Task: estimate the r2SCAN+rVV10//rev-vdW-DF2 result for N2H4* dissociation to NH2NH* + H* on PF3/Rh(111) with 3.0 PF3 species/nm² (supercell area of 1.01 nm²) (remark: the same calculation in rev-vdW-DF2 missed its lab check on clean surfaces' barriers; the slab's lower magnetic state isn't used).
Answer: E_a from the adsorbed reactant 1.00 eV, reverse activation barrier from the separately adsorbed products 1.38 eV and ΔE_TS relative to the clean surface (gas-phase reference for both) -0.12 eV

Task: estimate the optB88-vdW//rev-vdW-DF2 result for the reaction N2O* → N2* + O* on Ir(111) precovered with 3.1 acac per nm² (1.61 nm² cell, acac: acetylacetonate) (remark: the same calculation in rev-vdW-DF2 missed its lab check on clean surfaces' barriers; an adsorbed state may be short-lived; the layer has a lower arrangement that the search missed; the search may have missed a lower arrangement of the layer).
Answer: E_a from the adsorbed reactant 0.02 eV

Task: estimate the optB88-vdW//rev-vdW-DF2 result for the reaction NH3* → NH2* + H* on Ru(10-15) precovered with 0.6 cymene per nm² (1.69 nm² cell, cymene: p-cymene) (remark: the same calculation in rev-vdW-DF2 missed its lab check on clean surfaces' barriers; the barrier may be too high, as the path starts above the reactants' lowest state; the search may have missed a lower arrangement of the layer).
Answer: E_a from the adsorbed reactant 0.88 eV and reverse activation barrier from the separately adsorbed products 1.59 eV

Task: estimate the optB88-vdW//rev-vdW-DF2 result for the H abstraction step Mo((CH3)3CN)2Cl2* → Mo(CH3C(CH2)(CH3)N)((CH3)3CN)Cl2* + H* on molybdenum(110) at an Al precoverage of 14.3 nm⁻² (supercell area of 1.75 nm²) (remark: the same calculation in rev-vdW-DF2 missed its lab check on clean surfaces' barriers; an adsorbed state may be short-lived; it may split as it lands).
Answer: E_a from the adsorbed reactant 1.06 eV